Computed values

formula & symmetry & case & observed & method & remark & result \\
\hline
HfWVN₃ & Imm2 & - & - & DFT (PBEsol) & - & V/N 10.5 Å³/atom \\
Hf₃TiIn & Imm2 & +1% uniaxial strain along [100] & - & DFT (PBEsol) & - & lowest Γ-point phonon frequency excluding acoustic modes (imaginary reported as negative) 53.13 cm⁻¹ \\
Y₆P₃TeS₂ & C2/m & +1.12% shear strain between [100] and [010] & - & DFT (PBEsol) & - & N(E) within ~0.4 eV of EF 0.330 states/eV per atom; strain energy per atom 0.528 meV atom⁻¹; shear stress σs 0.667 GPa \\
rutile tin dioxide & P4₂/mnm & - & a = 4.74, c = 3.19 Å (rutile), density = 6.95 g/cm³ (298 K) & DFT (r2SCAN) & - & lattice constant a 4.766 Å; unit-cell edge length c 3.208 Å; density 6.869 g/cm3; mean nearest-neighbor separation 2.062 Å \\
Na2CaMgAs2 & P-4m2 & - & - & hybrid DFT (HSE06) & - & computed min. direct gap 1.726 eV \\
Ti₃MgC & Pm-3m & - & - & DFT (r2SCAN) & - & Poisson's ratio (Hill) 0.198; longitudinal wave velocity of the polycrystalline aggregate 8.484 km s⁻¹; polycrystalline shear wave velocity 5.207 km s⁻¹; ΘD (elastic) 688.4 K \\
silver aluminum sulfide (AgAlS₂) & R-3m & +1% biaxial strain in the (0001) plane & unstrained AgAlS2 (chalcopyrite, I-42d): band gap = 3.13 eV & DD-RSH-CAM & - & computed band-gap energy 3.00 eV \\
gamma-Ge3N4 & Fd-3m & - & - & hybrid DFT (HSE06) & - & computed band-gap energy 3.45 eV \\
HfZrNi₂ & Amm2 & - & - & DFT (PBEsol) & - & room-temperature resistivity 28.0 micro-ohm cm \\
Si₅C₂Ge₃ & R3m & at 4 GPa & - & HSE12s & - & V/N 15.9 Å³/atom \\
I₄BrCl & P1 & - & - & PET-OMAD-S+D3(BJ) (machine-learned potential) & - & K0 12 GPa \\
PdGeSe₄ & P2/m & - & - & DFT (r2SCAN) & doubtful: it includes the strain energy of another functional's geometry & formation energy from the elements -0.27 eV/atom \\